[PBEsol on HSE06 geometries] 4H-SiC, substitutional Mg on the Si site, 4H polytype, charge -1, spin 1/2, on the quasi-cubic site of Si, about Cs symmetry, nucleus: Si with 4 C at 1.85 to 1.89 Å, 1.85 Å from the atom with the most spin, mean of 2 alike (remark: a mean over unlike nuclei or directions): integrated spin magnetization in the atom's Voronoi volume = 0.007 electrons
[ωB97X-D3(BJ)] gaseous GePhCl3⁺, doublet, cation of: trichloro(phenyl)germane: distance from central Ge to ligand C = 1.959 angstrom, distance from central Ge to ligand Cl = 2.104 angstrom, narrowest C–Ge–Cl angle = 107 deg, maximum C–Ge–Cl valence angle = 108 deg, min ∠Cl-Ge-Cl = 110 deg, largest chlorine–germanium–chlorine bond angle = 112 deg
[r2SCAN + T-matrix and Boltzmann transport] zinc-blende AlP in F-43m, interstitial Cu, defect charge +1, carrier-phonon scattering not included (remark: this method missed its lab check on dopants that give free carriers; the defect's scattering is probably a little low): 300 K lattice thermal conductivity at a defect density of 1E17 cm-3 = 105 W m-1 K-1, phonon heat conductivity for 1 × 10¹⁸ defects per cubic centimetre at 300 K = 101 W m-1 K-1, 300 K lattice thermal conductivity at a defect density of 1E19 cm-3 = 85.0 W m-1 K-1, lattice thermal conductivity at 300 K for a defect concentration of 1 × 10²⁰ cm⁻³ = 48.1 W m-1 K-1, kL (300 K, defect conc. 1e21 cm⁻³) = 17.8 W m-1 K-1
[PBEsol ΔSCF on r2SCAN geometries] HfZrO4 in Pc, substitutional F on the O site adjacent to substitutional Ga on the Hf site, polar orthorhombic phase, Hf and Zr in alternate (001) planes, charge 0, on the O site with 2 Hf at 2.04 to 2.13 Å and 1 Zr at 2.17 Å, atom: Hf with 1 F at 2.07 Å and 6 O at 2.09 to 2.23 Å, 2.1 Å from the defect (remark: such values missed their lab check, which had only other elements; the frozen core may make Hf's shifts 10 to 20% too large): Hf 4f core-electron binding energy shift (ΔCEBE) relative to the pristine lattice = 0.24 eV
[r2SCAN-D4//PBE0-D3(BJ)] gas-phase reaction IrCp(CO)(PF3) → IrCp(CO) + PF3 (remark: not checked against measurements; a ground state's spin is unsure): bond dissociation energy at 298 K (as an enthalpy) = 287.7 kJ/mol
[ωB97M-V//PBE0-D3(BJ)] gaseous AlF: ground-state spin multiplicity = 1
[HSE06] InGaZnO4 in P2/m, S on O's site, Ga and Zn ordered in rows, charge +1, spin 1/2, on the O site with 2 Ga and 2 Zn at a mean 2.03 Å, about Cs symmetry, nucleus: Zn with 4 O at 1.91 to 2.02 Å and 1 S at 2.46 Å, 2.46 Å from the atom with the most spin (remark: this charge is never the stable one; the isotropic part lacks core polarization): zinc-67 hyperfine interaction along the principal axis of weakest coupling = -21.3 MHz, principal component of A(⁶⁷Zn) with the second-largest absolute value = -37.5 MHz, ⁶⁷Zn HFC tensor eigenvalue of greatest magnitude = -39.0 MHz
[RPBE//rev-vdW-DF2] Ir(Me-amd)(CO) adsorbed on Al/Ir-terminated IrAl(110), Me-amd: N,N'-dimethylacetamidinate (remark: the same calculation in rev-vdW-DF2 missed its lab check): energy of formation from Ir(s), CH4(g), NH3(g), H2O(g) and H2(g) = 7.06 eV
[r2SCAN ΔSCF on r2SCAN+rVV10 geometries] gaseous 1,1-dimethylhydrazine (Me2NNH2), N atom (bonded to 2 H and N), isolated gas-phase molecule: N 1s photoelectron peak position on a vacuum-referenced binding-energy scale calibrated with one experimental line = 405.51 eV, N 1s binding energy shift relative to N bonded to 3 H in gas-phase NH3 = -0.01 eV, N 1s initial-state shift vs. N bound to 3 H in NH3(g) = 0.79 eV, final-state term of ΔBE(N 1s) vs. gas-phase NH3 (reference N bonded to 3 H) = -0.80 eV
[HSE06] zinc-blende SiGe, substitutional B on the Ge site adjacent to the Si vacancy, ordered-alloy cell, N↑ − N↓ equivalent to 0 μB with defect charge +1 and 1 μB with defect charge 0 (remark: the carrier changes its orbital on the way; from an extrapolated curve; such barriers missed their lab check, and real ones can be far lower): Eb,n (classical, CC diagram, q = +1 before capture) = 1.71 eV
[RPBE on rescaled r2SCAN geometries] TiN in Fm-3m, freestanding (100) thin film (t = 0.64 nm), slab of 3 atomic layers, ordered H adlayer (5.6 atoms/nm²) on the top surface, 300 K, transport along [011] (remark: not checked against measurements): ballistic conductance per unit width G/W = 7.53 G₀/nm, ballistic conductance per unit cross-sectional area = 0.909 ×10¹⁵ S/m², conductance per unit cross section relative to bulk in the ballistic limit = 0.739, conductivity normalised by its bulk value at the same constant τ = 0.673, ballistic conductance ratio G/G_clean (same crystallographic direction) = 0.781
[ωB97M-V//ωB97X-D3(BJ)] gaseous Rh(SiH3)(CO)4, name: tetracarbonyl(silyl)rhodium: Rh 4d character of the orbital vacated on vertical ionization = 55 %, C 2p character of the orbital vacated on vertical ionization = 16 %, C 2s character of the orbital vacated on vertical ionization = 12 %, O 2p character of the orbital vacated on vertical ionization = 12 %, rms radius of the hole orbital for vertical ionization = 1.7 angstrom